Computed values

formula & symmetry & theory & result \\
\hline
hexagonal ordered K$_{0.5}$Na$_{0.5}$S & P6$_3$/mmc, hexagonal & HSE06 & computed band gap 2.29 eV \\
Y12Ni5Ga2 & Imm2 & r2SCAN & crystallographic density D$_x$ 5.38 g/cm3; energy relative to competing phases 33 meV per atom; crystal binding energy relative to isolated atoms 4.47 eV atom⁻¹; electronic DOS g(E$_F$) 0.65 per eV per atom \\
monoclinic SrPbO$_2$ & C2/c, monoclinic & HSE06 & computed minimum direct energy gap 2.24 eV \\
tetragonal NaEuIr$_4$P$_4$ & P4/mmm, tetragonal & r2SCAN & ΔE$_f$ -0.78 eV atom⁻¹ \\